With r²SCAN+rVV10, we obtain for InGe3SbTe5 [R3m, rhombohedral] a magnetic moment per atom of 0.00 μB per atom.
With r²SCAN+rVV10, we obtain for ThPtAu [P-6m2] a magnetic moment per atom of 0.00 μB per atom.
With r²SCAN+rVV10, we obtain for PbSb2Te4 [R-3m, rhombohedral] a magnetic moment per atom of 0.00 μB per atom.
With HSE06 hybrid DFT, we obtain for La2BeGeO6 [Fm-3m, cubic] a magnetic moment per atom of 0.00 μB per atom.
Calculations on ZnGe3Sb2 [P-42_1m, tetragonal] with r2SCAN meta-GGA yield a magnetic moment per atom of 0.00 μB per atom.
Calculations on CdZn2TeIBr3 [Imm2, orthorhombic] with r2SCAN meta-GGA yield a magnetic moment per atom of 0.00 μB per atom.
Calculations on NaMn2FeO6 [C2/m] with r²SCAN+U (remark: the magnetic order is undecided) yield a magnetic moment per atom of 0.10 μB per atom.
Calculations on Al4As2S3 [C2, monoclinic] with r2SCAN meta-GGA yield a magnetic moment per atom of 0.00 μB per atom.
Calculations on the Tm-Mg-Ga compound TmMgGa [P-62m, hexagonal] with r2SCAN meta-GGA (remark: 4f moments left out) yield a magnetic moment per atom of 0.00 μB per atom.
Calculations on HgCdP4 [Pc] with r2SCAN meta-GGA yield a magnetic moment per atom of 0.00 μB per atom.
Calculations on Pd2SeS3 [P2_1, monoclinic] with r2SCAN meta-GGA yield a magnetic moment per atom of 0.00 μB per atom.
Calculations on the titanium beryllium boride Ti5Be2B8 [Amm2, orthorhombic] with r2SCAN meta-GGA yield a magnetic moment per atom of 0.00 μB per atom.
Calculations on RbCu3Se2 [C2] with r²SCAN+rVV10 yield a magnetic moment per atom of 0.00 μB per atom.
Calculations on bismuth pyrotitanate [Cc, monoclinic] with r²SCANh yield a magnetic moment per atom of 0.00 μB per atom.
With r²SCAN+rVV10, we obtain for Cs2Si2Te5 [P2_13, cubic] a magnetic moment per atom of 0.00 μB per atom.
Calculations on the lanthanum gadolinium aluminum oxide LaGdAl2O6 [R32, rhombohedral] with r2SCAN meta-GGA (remark: the magnetic order is undecided) yield a magnetic moment per atom of 0.70 μB per atom.
With MS2, we obtain for BaYAlTiO6 [Pc, monoclinic] a magnetic moment per atom of 0.00 μB per atom.
Calculations on the strontium gallium phosphide SrGa2P2 [P6_3/mmc, hexagonal] with r2SCAN meta-GGA yield a magnetic moment per atom of 0.00 μB per atom.
With r2SCAN meta-GGA, we obtain for the lead palladium oxide Pb2Pd3O9 [I23, cubic] a magnetic moment per atom of 0.00 μB per atom.
Calculations on the strontium technetium oxide SrTcO3 [Pm-3m, cubic] with r2SCAN meta-GGA yield a magnetic moment per atom of 0.00 μB per atom.
With HSE06 hybrid DFT, we obtain for orthorhombic ZnSb [Pbca] a magnetic moment per atom of 0.00 μB per atom.
Calculations on phosphorus(III) fluoride [Pa-3, cubic] with HSE06+D3 yield a magnetic moment per atom of 0.00 μB per atom.
With r²SCAN+rVV10, we obtain for AgCdBS3 [Cc, monoclinic] a magnetic moment per atom of 0.00 μB per atom.
Calculations on the lutetium iridium platinum silicide LuIrPt2Si [P4mm, tetragonal] with GGA-PBEsol yield a magnetic moment per atom of 0.00 μB per atom.
With HSE06 hybrid DFT, we obtain for Li3Nb3MoRu4Ge4 [Cm] a magnetic moment per atom of 0.00 μB per atom.
Calculations on the Li-Pt-Al compound LiPt2Al4 [R-3m, rhombohedral] with GGA-PBEsol yield a magnetic moment per atom of 0.00 μB per atom.
With r2SCAN meta-GGA, we obtain for the yttrium copper silicide YCu4Si3 [P4/mmm, tetragonal] a magnetic moment per atom of 0.00 μB per atom.
Calculations on ScPd2Ge [Fm-3m] with r2SCAN meta-GGA yield a magnetic moment per atom of 0.00 μB per atom.
Calculations on NH4Ga4F12 [P3m1, trigonal] with r2SCAN meta-GGA yield a magnetic moment per atom of 0.00 μB per atom.
With optB86b-vdW, we obtain for Ge3SiS8 [C2, monoclinic] a magnetic moment per atom of 0.00 μB per atom.
With r2SCAN meta-GGA, we obtain for the Re-Os compound ReOs3 [P6_3/mmc, hexagonal] a magnetic moment per atom of 0.00 μB per atom.
With r2SCAN meta-GGA, we obtain for ScZrNbMoC4 [P3m1, trigonal] a magnetic moment per atom of 0.00 μB per atom.